Computed values

a-In–Ga–Zn–O with cation ratio In:Ga:Zn = 4:2:3, O atom (bonded to 1 Ga and 2 Zn; 2.03 Å from the defect) at an O vacancy (charge +2; the missing O was bonded to 1 In, 1 Ga and 1 Zn; nearest metals Zn at 2.1 Å, Ga at 2.4 Å, In at 2.5 Å, In at 3.0 Å and Zn at 3.0 Å)
functional: r2SCAN meta-GGA
remark: such values missed their lab check; a learned potential made the glass
¹⁷O NMR quadrupolar coupling parameter C_Q: 5.47 MHz
quadrupolar asymmetry parameter ηQ: 0.37

clean (-111)-oriented monoclinic HfO2 surface, F atom (in F5Mo; bonded to Mo, and to Hf of the surface; one of 2 alike) of the adsorbed product of the step MoF6 → MoF5* + F*, coverage 0.76 per nm²
functional: r2SCAN ΔSCF on r2SCAN+rVV10 geometries
remark: its lab check passed, but had no case like this; the product may have lower forms
BE(F 1s) relative to E_vac of the surface prior to adsorption (single-line experimental calibration): 690.22 eV

HN(CH3)2/Rh(111)
functional: rev-vdW-DF2
closest N(ads)–Rh(surf) contact: 2.17 Å
internal C-N bond length of the adsorbate: 1.48 Å

SrNiIn4 (Cmcm), r2SCAN structure, axes a < c < b
functional: r2SCAN with spin–orbit coupling
⟨vF⟩: 8.00 ×10⁵ m/s

N-N bond scission in adsorbed N2 to give 2 N* on Ru(0001) precovered by 11.8 O nm⁻², 1.02 nm² cell
functional: RPBE//rev-vdW-DF2
remark: the reactant is unbound in this method, so this means little
activation barrier relative to the adsorbed reactant: 3.46 eV

dissociation of adsorbed COH into CO* and H* on Al-terminated RuAl(100)
functional: r2SCAN+rVV10//rev-vdW-DF2
remark: not checked against measurements
ΔE_rxn (species adsorbed separately): -0.85 eV

a-In–Ga–Zn–O with cation ratio In:Ga:Zn = 1:4:1, Ga atom (bonded to 4 O at 1.79 to 1.87 Å), defect-free, quenched sample 2
functional: HSE06 on r2SCAN geometries
remark: such values missed their lab check; a learned potential made the glass; the sign means little, as η is near 1
⁷¹Ga quadrupole coupling C_Q (eQV_zz/h): -16.1 MHz

TiCl4 adsorbed on Mo(110), with half a layer of O in threefold hollows (2×1), coverage 0.89 per nm², reacted: split into TiCl2 (on Mo and O) and 2 × Cl (on Mo), 2 Ti-Cl bonds opened
functional: r2SCAN+rVV10
remark: not checked against measurements; other products may be lower
E_ads for reactive adsorption from the gas phase (negative if exothermic): -3.24 eV

B2 HfOs, r2SCAN structure
functional: r2SCAN with spin–orbit coupling
ballistic conductance per unit area across the (001) plane: 0.240 ×10¹⁵ S/m²
ballistic conductance per unit area across the (110) plane: 0.242 ×10¹⁵ S/m²
ballistic conductance per unit area across the (111) plane: 0.243 ×10¹⁵ S/m²

displacement of 3 H2O from [Ca(H2O)9]²⁺(aq) by C6H4O2²⁻(aq) to form [Ca(C6H4O2)(H2O)6](aq), ligand, in any protonation state: catecholate
functional: ωB97M-V/C-PCM//B3LYP-D4 with no outer waters
remark: the same calculation in ωB97M-V/SMD missed its lab check
lg K for complex formation at 25 °C: 24.1

Al-doped m-HfO2 (P21/c), 6.25 cat% Al, with 1.56% compensating O vacancies, clamped to the polar phase's (111) plane at -1% biaxial strain, in its own lowest orientation, one quasi-random Hf30Al2O63 cell
functional: r2SCAN+rVV10
remark: not checked against measurements; the monoclinic phase is strongly distorted
tr(ε^S)/3 (static, relative): 22.6
low-frequency clamped dielectric constant normal to the film, long axis at about 55° and twofold axis at about 55° to the normal, normal within its acute angle: 21.1
average high-frequency dielectric constant ε∞: 4.49
smallest principal static relative permittivity, strain-clamped: 15.3
intermediate principal value of the clamped static dielectric tensor: 22.4
largest eigenvalue of the static dielectric tensor at fixed strain: 30.2

α-alumina (#167), magnesium–hydrogen defect pair (Mg_Al–H_i), charge +2, spin 1, about C1 symmetry, nucleus: Mg with 6 O at 1.89 to 2.18 Å, part of the defect, 3.32 Å from the atom with the most spin
functional: DD-PBE0 on HSE06 geometries
e²qQ/h for ²⁵Mg: 12.0 MHz
N↑ − N↓ in the atom's Voronoi cell: -0.001 electrons